First-principles data

According to r2SCAN meta-GGA, RuIr₆Zn in P4/mmm, tetragonal has an ε_2 at 0.5 eV excluding the intraband (Drude) term of 132, an ε_2 at 0.75 eV excluding the intraband (Drude) term of 80, an ε_2 at 1 eV excluding the intraband (Drude) term of 84, an ε_2 at 1.25 eV excluding the intraband (Drude) term of 81, an ε_2 at 1.5 eV excluding the intraband (Drude) term of 82 and an ε_2 at 2 eV excluding the intraband (Drude) term of 44.

According to r2SCAN meta-GGA, Sc₅Ru₆Sn in Cmmm, orthorhombic has a shortest Sc–Ru distance of 2.75 Å and a shortest Ru–Sn distance of 2.76 Å.

According to r2SCAN meta-GGA, Sn₂B₂O₅ in P1, triclinic has a bulk modulus divided by modulus of rigidity of 1.57, a longitudinal wave velocity of 4.43 km/s, a speed of sound (transverse waves) of 2.60 km/s, an average acoustic velocity of 2.88 km/s, a Debye temperature T_D of 365 K and a theoretical minimum κ_L of 0.97 W m⁻¹ K⁻¹.

According to r2SCAN meta-GGA, Sr₃Ag₂Sn in Cmmm, orthorhombic has an ε_2 at 0.5 eV excluding the intraband (Drude) term of 31, an ε_2 at 0.75 eV excluding the intraband (Drude) term of 28, an ε_2 at 1 eV excluding the intraband (Drude) term of 28, an ε_2 at 1.25 eV excluding the intraband (Drude) term of 27, an ε_2 at 1.5 eV excluding the intraband (Drude) term of 16 and an ε_2 at 2 eV excluding the intraband (Drude) term of 9.2.

According to r2SCAN+rVV10, Sr3SeS2 in P-3m1 has a bulk modulus divided by modulus of rigidity of 1.51, a longitudinal wave velocity of 4.95 km/s, a speed of sound (transverse waves) of 2.93 km/s, an average acoustic velocity of 3.25 km/s, a Debye temperature T_D of 318 K and a theoretical minimum κ_L of 0.65 W m⁻¹ K⁻¹.

According to r2SCAN + SOC, La₂Ag₂O₂TeSe in P4mm, tetragonal has a spin splitting of the valence band of 0.00 meV, a VB spin-splitting coefficient α of 0.07 eV Å and a CB spin splitting of 0.00 meV.

At the r2SCAN meta-GGA level, V₃Mo₂Al in P4/mmm, tetragonal shows a B_0 of 178 GPa.

According to r2SCAN meta-GGA, Ti₂NiIn in P4/mmm, tetragonal has a theoretical band gap of 0.00 eV.

At the r2SCAN+rVV10 shifted to the HSE06 gap level, Cs₃Ca₂USe₆ in C2/m, monoclinic shows a long-wavelength refractive index of 2.22, an ε_inf of 4.91, an optical constant n at 589 nm of 2.37, a long-wavelength birefringence of 0.044, a birefringence at 589 nm of 0.081 and a direct optical absorption onset E_onset at 1 μm⁻¹ of 2.77 eV.

According to r2SCAN meta-GGA, Mg₂Pt₃Zn in Cmmm, orthorhombic has a volume of 15.0 Å3/atom.

At the r2SCAN meta-GGA level, CeMn₄Al₈ in I4/mmm, tetragonal shows an ω_p of 2.17 eV, a root mean square (RMS) electron velocity on the Fermi surface of 2.53 ×10⁵ m/s, a ρ_0λ product of 28.9 ×10⁻¹⁶ Ω m², a plasma frequency along the direction where it is lowest of 2.01 eV, a maximum plasma frequency of 2.46 eV and a ρλ along the most favorable axis of 20.8 ×10⁻¹⁶ Ω m².

According to r2SCAN+U, NaZr₂VF₁₁ in C2/m, monoclinic has an average Na Bader charge of 0.92 e, an average Zr Bader charge of 2.90 e, an average V Bader charge of 1.68 e and an average F Bader charge of -0.76 e.